| formula | system | functional | remark | isotropic ³⁵Cl hyperfine coupling a [MHz] | axial ³⁵Cl hyperfine coupling b (A∥ = a + 2b) [MHz] |
|---|---|---|---|---|---|
| sapphire (aluminum oxide) | Cl–Cl complex (Cl_O–Cl_O), charge +1, spin 1/2, about C1 symmetry, nucleus: Cl with 3 Al at 2.13 to 2.31 Å, part of the defect, 2.79 Å from the atom with the most spin | DD-PBE0 on HSE06 geometries | this charge is never the stable one; the isotropic part lacks core polarization | 1.64 | 0.15 |